Computed values

ωB97M-V/SMD//B3LYP-D4 predicts that the aqueous cleavage of the Si-Si bond of SiH3-SiH3 (a cluster model of silicon) by HF with HCl (3 further explicit waters, etchant at 1 mol/L, its parts already together, direct path with no adduct) (remark: this method missed its lab check) has an overall free-energy barrier ΔG‡ (25 °C, largest climb from the reactants or any earlier minimum) of 114.4 kJ mol⁻¹ and a log10(k_Eyring/s⁻¹) per bond at 25 °C with 1 mol/L pre-associated etchant of -7.3.
PBE0-D3(BJ)/SMD//B3LYP-D4 predicts that the rupture of the Si–H bond in SiF3-H on reaction with F⁻ in aqueous medium (3 further explicit waters, etchant at 1 mol/L, an alternative to the lowest path found, associative path) (remark: this method missed its lab check; rough, as a constrained structure stands in for a saddle) has an overall free-energy barrier ΔG‡ (25 °C, largest climb from the reactants or any earlier minimum) of 75.4 kJ mol⁻¹.
ωB97M-V/C-PCM//B3LYP-D4 gives the aqueous cleavage of the Si-N bond of Si(NH2)3-NHSiH3 (a cluster model of silicon nitride) by acetic acid (3 further explicit waters, etchant at 1 mol/L, associative path) (remark: this method missed its lab check; probably overstates the barrier, as another protonated group would leave first; ωB97M-V's Si-N barriers are far below those from measured etch rates) a Gibbs free energy barrier at 25 °C (largest rise from the reactants or any preceding minimum, including off-path minima) of 96.9 kJ mol⁻¹ and a log10 of the reaction rate per bond in 1/s from the Eyring equation at 25 °C with 1 M etchant of -4.2.
ωB97M-V/SMD//B3LYP-D4 predicts that the cleavage of the Si–O bond by aqueous OH⁻ in the Si(OH)2F-OSi(OH)3 cluster model of SiO2 (1 further explicit water, etchant at 1 mol/L, an alternative to the lowest path found, associative path) (remark: this method missed its lab check; with so few waters the separated reactants lie too high, so the etchant seems too reactive) has an overall free-energy barrier ΔG‡ (25 °C, largest climb from the reactants or any earlier minimum) of 48.1 kJ mol⁻¹.
PBE0-D3(BJ)/SMD//B3LYP-D4 gives the aqueous cleavage of the Si-N bond of Si(OH)2-NH in the ring Si(OH)2NH(SiH2NH) (a cluster model of silicon nitride) by HF with H3O⁺ (3 further explicit waters, etchant at 1 mol/L, its parts already together, an alternative to the lowest path found, associative path) (remark: this method missed its lab check; rough, as a constrained structure stands in for a saddle; ωB97M-V's Si-N barriers are far below those from measured etch rates) an overall free-energy barrier ΔG‡ (25 °C, largest climb from the reactants or any earlier minimum) of 20.3 kJ mol⁻¹.
r²SCAN-D4/SMD//B3LYP-D4 gives the aqueous cleavage of the Si-O bond of Si(OH)3-OSi(OH)3 (a cluster model of SiO2) by water (helped by HF) (3 further explicit waters, etchant at 1 mol/L, associative path) (remark: this method missed its lab check) an overall free-energy barrier ΔG‡ (25 °C, largest climb from the reactants or any earlier minimum) of 71.5 kJ mol⁻¹ and a log10 of the reaction rate per bond in 1/s from the Eyring equation at 25 °C with 1 M etchant of 0.3.
ωB97M-V/SMD//B3LYP-D4 gives aqueous silicon–oxygen bond hydrolysis facilitated by 1,2-diaminoethane in the Si(CH3)(OH)2–OSiH3 cluster representing a low-κ organosilicate (3 further explicit waters, etchant at 1 mol/L, associative path) (remark: this method missed its lab check) an overall free-energy barrier ΔG‡ (25 °C, largest climb from the reactants or any earlier minimum) of 61.2 kJ mol⁻¹, a log10 of the reaction rate per bond in 1/s from the Eyring equation at 25 °C with 1 M etchant of 2.1 and a log_10 of the second-order transition-state theory rate constant per bond in M⁻¹ s⁻¹ (25 °C, dilute limit) of 2.1.
ωB97M-V/C-PCM//B3LYP-D4 predicts that Si-N bond breaking in silicon nitride (modeled by the cluster Si(NH2)3-NH2) by an aqueous F⁻/NH4⁺ etchant (3 further explicit waters, etchant at 1 mol/L, its parts already together, an alternative to the lowest path found, associative path) (remark: this method missed its lab check; ωB97M-V's Si-N barriers are far below those from measured etch rates) has an overall free-energy barrier ΔG‡ (25 °C, largest climb from the reactants or any earlier minimum) of 54.4 kJ mol⁻¹.
LC-ωPBE-D3(BJ)/SMD//B3LYP-D4 predicts that the aqueous cleavage of the Si-O bond of Si(OSi(OH)3)F2-OSi(OH)3 (a cluster model of SiO2) by OH⁻ (3 further explicit waters, etchant at 1 mol/L, associative path) (remark: this method missed its lab check) has an overall free-energy barrier ΔG‡ (25 °C, largest climb from the reactants or any earlier minimum) of 53.4 kJ mol⁻¹ and a log10 of the reaction rate per bond in 1/s from the Eyring equation at 25 °C with 1 M etchant of 3.4.
DLPNO-CCSD(T)/CBS//B3LYP-D4 plus ωB97M-V/SMD solvation gives Si-O bond cleavage in Si(OH)3-OH by HF in aqueous solution (2 further explicit waters, etchant at 1 mol/L, an alternative to the lowest path found, associative path) (remark: this method missed its lab check) an overall free-energy barrier ΔG‡ (25 °C, largest climb from the reactants or any earlier minimum) of 76.9 kJ mol⁻¹.
r²SCAN-D4/SMD//B3LYP-D4 gives the aqueous cleavage of the Si-O bond of Si(OSiH3)2(CH3)-OSiH3 (a cluster model of a low-k organosilicate) by H3PO4 (3 further explicit waters, etchant at 1 mol/L, associative path) (remark: this method missed its lab check) an overall free-energy barrier ΔG‡ (25 °C, largest climb from the reactants or any earlier minimum) of 84.5 kJ mol⁻¹ and a log10 of the reaction rate per bond in 1/s from the Eyring equation at 25 °C with 1 M etchant of -2.0.
PBE0-D3(BJ)/SMD//B3LYP-D4 predicts that the aqueous cleavage of the Si-O bond of Si(CH3)2-O in the ring Si(CH3)2O(SiH2O)2 (a cluster model of a low-k organosilicate) by water (helped by H3PO4) (3 further explicit waters, etchant at 1 mol/L, direct path with no adduct) (remark: this method missed its lab check) has an overall free-energy barrier ΔG‡ (25 °C, largest climb from the reactants or any earlier minimum) of 93.1 kJ mol⁻¹ and a log10 of the reaction rate per bond in 1/s from the Eyring equation at 25 °C with 1 M etchant of -3.5.
r²SCAN-D4/SMD//B3LYP-D4 gives the cleavage of the Si–N bond by aqueous OH⁻ in the Si(CH3)2(NH2)-NHSiH3 cluster model of SiCN (3 further explicit waters, etchant at 1 mol/L, associative path) (remark: this method missed its lab check; ωB97M-V's Si-N barriers are far below those from measured etch rates) an overall free-energy barrier ΔG‡ (25 °C, largest climb from the reactants or any earlier minimum) of 74.4 kJ mol⁻¹ and a log10 of the reaction rate per bond in 1/s from the Eyring equation at 25 °C with 1 M etchant of -0.2.
ωB97M-V/C-PCM//B3LYP-D4 gives the aqueous-phase reaction of HO2⁻ with the silicon cluster model Si(SiH3)(OH)2-SiH3 that breaks the Si–Si bond but not the O–O bond (3 further explicit waters, etchant at 1 mol/L, an alternative to the lowest path found, associative path) (remark: this method missed its lab check) an overall free-energy barrier ΔG‡ (25 °C, largest climb from the reactants or any earlier minimum) of 28.4 kJ mol⁻¹.
ωB97M-V/SMD//B3LYP-D4 gives the aqueous cleavage of the Si-O bond of Si(OH)2-O in the ring Si(OH)2O(Si(OH)2O)2 (a cluster model of strained SiO2) by HF (3 further explicit waters, etchant at 1 mol/L, associative path) (remark: this method missed its lab check) an overall free-energy barrier ΔG‡ (25 °C, largest climb from the reactants or any earlier minimum) of 45.8 kJ mol⁻¹, a log10 of the reaction rate per bond in 1/s from the Eyring equation at 25 °C with 1 M etchant of 4.8 and a log_10 of the second-order transition-state theory rate constant per bond in M⁻¹ s⁻¹ (25 °C, dilute limit) of 4.8.
LC-ωPBE-D3(BJ)/SMD//B3LYP-D4 gives the aqueous oxidation of the Ge-Ge bond of Ge(GeH3)2(OH)-GeH3 (a cluster model of germanium) by HO2⁻ (3 further explicit waters, etchant at 1 mol/L, an alternative to the lowest path found, multistep oxidation) (remark: this method missed its lab check; rough, as a constrained structure stands in for a saddle; ωB97M-V's barriers for Ge and SiGe are far above those from measured etch rates) an overall free-energy barrier ΔG‡ (25 °C, largest climb from the reactants or any earlier minimum) of 109.3 kJ mol⁻¹.
ωB97M-V/C-PCM//B3LYP-D4 predicts that aqueous-phase Si–H bond breaking induced by HF2⁻ in the Si(GeH3)2(OH)–H cluster representing SiGe (3 further explicit waters, etchant at 1 mol/L, associative path) (remark: this method missed its lab check) has an overall free-energy barrier ΔG‡ (25 °C, largest climb from the reactants or any earlier minimum) of 73.9 kJ mol⁻¹ and a log10 of the reaction rate per bond in 1/s from the Eyring equation at 25 °C with 1 M etchant of -0.2.
ωB97M-V/SMD//B3LYP-D4 predicts that the aqueous cleavage of the Hf-O bond of Hf(OH)3-OY(OH)2(H2O) (a cluster model of doped or mixed HfO2) by HCl (3 further explicit waters, etchant at 1 mol/L, its parts already together, a path on which the metal first binds the new group) (remark: this method missed its lab check; the metal has fewer neighbors than in many solids, so may react far more easily than its film; the metal may hold too few waters; ωB97M-V's barriers on metals are below measured ones; forms with a further bridge, which can be much lower, were left out) has an overall free-energy barrier ΔG‡ (25 °C, largest climb from the reactants or any earlier minimum) of 79.7 kJ mol⁻¹ and a log10(k_Eyring/s⁻¹) per bond at 25 °C with 1 mol/L pre-associated etchant of -1.2.
LC-ωPBE-D3(BJ)/SMD//B3LYP-D4 predicts that the aqueous cleavage of the Al-O bond of Al(OH)2(H2O)-OSi(OH)3 (a cluster model of a silicate of Al) by water (3 further explicit waters, in pure water, hydrolysis) (remark: this method missed its lab check; the metal has fewer neighbors than in many solids, so may react far more easily than its film; the metal may hold too few waters; ωB97M-V's barriers on metals are below measured ones; forms with a further bridge, which can be much lower, were left out) has an overall free-energy barrier ΔG‡ (25 °C, largest climb from the reactants or any earlier minimum) of 42.1 kJ mol⁻¹ and a decadic logarithm of the Eyring–Polanyi rate per bond in s⁻¹ at 25 °C in neat water of 5.4.
ωB97M-V/C-PCM//B3LYP-D4 predicts that the aqueous cleavage of the Sn-O bond of Sn(OH)3-OIn(OH)2(H2O) (a cluster model of an oxide of In, Ga, Zn or Sn, such as IGZO or ITO) by HF with H3O⁺ (3 further explicit waters, etchant at 1 mol/L, its parts already together, an alternative to the lowest path found, a path on which the metal first binds the new group) (remark: this method missed its lab check; the metal has fewer neighbors than in many solids, so may react far more easily than its film; the metal may hold too few waters; ωB97M-V's barriers on metals are below measured ones; forms with a further bridge, which can be much lower, were left out) has an overall free-energy barrier ΔG‡ (25 °C, largest climb from the reactants or any earlier minimum) of 56.4 kJ mol⁻¹.
DLPNO-CCSD(T)/CBS//B3LYP-D4 plus ωB97M-V/SMD solvation gives Si–H bond cleavage by water, assisted by aqueous HF, in SiH(SiH3)2-H (a cluster model of Si) (3 further explicit waters, etchant at 1 mol/L, an alternative to the lowest path found, direct path with no adduct) (remark: this method missed its lab check) an overall free-energy barrier ΔG‡ (25 °C, largest climb from the reactants or any earlier minimum) of 153.3 kJ mol⁻¹.
r²SCAN-D4/SMD//B3LYP-D4 gives the Si–H bond-breaking reaction of SiGe with HF in aqueous media (cluster model: Si(GeH3)(OH)2–H) (3 further explicit waters, etchant at 1 mol/L, associative path) (remark: this method missed its lab check) an overall free-energy barrier ΔG‡ (25 °C, largest climb from the reactants or any earlier minimum) of 46.0 kJ mol⁻¹ and a log10 of the reaction rate per bond in 1/s from the Eyring equation at 25 °C with 1 M etchant of 4.7.
ωB97M-V/C-PCM//B3LYP-D4 gives the aqueous cleavage of the Ge-Ge bond of GeH(GeH3)(OH)-GeH3 (a cluster model of germanium) by water (3 further explicit waters, in pure water, direct path with no adduct) (remark: this method missed its lab check; ωB97M-V's barriers for Ge and SiGe are far above those from measured etch rates) an overall free-energy barrier ΔG‡ (25 °C, largest climb from the reactants or any earlier minimum) of 151.2 kJ mol⁻¹ and a decadic logarithm of the Eyring–Polanyi rate per bond in s⁻¹ at 25 °C in neat water of -13.7.
DLPNO-CCSD(T)/CBS//B3LYP-D4 plus ωB97M-V/SMD solvation gives silicon–hydrogen bond hydrolysis by liquid water for silicon modeled as a SiH(SiH3)2-H cluster (no further explicit waters, etchant at 1 mol/L, direct path with no adduct) (remark: this method missed its lab check) an overall free-energy barrier ΔG‡ (25 °C, largest climb from the reactants or any earlier minimum) of 192.8 kJ mol⁻¹ and a decadic logarithm of the Eyring–Polanyi rate per bond in s⁻¹ at 25 °C in neat water of -21.0.